cyanospinel potassium tetracyanomercurate / PBE0 / E$_f$: 0.02 eV/atom; vs measured: formation enthalpy = -32.2 kJ/mol
β-germanium disulfide in P2$_1$/c, no. 14, on the r2SCAN+rVV10 structure / r2SCAN0 / computed direct band gap: 4.42 eV
1:2 ordered perovskite barium magnesium niobate / r2SCAN0 / computed VBM–CBM gap: 5.46 eV
layered perovskite distrontium ruthenate in I4/mmm, no. 139 / LAK / unit cell dimension a: 3.932 angstrom / unit-cell parameter c: 12.829 angstrom; vs measured: a = 3.873, c = 12.745 Å (K2NiF4 type)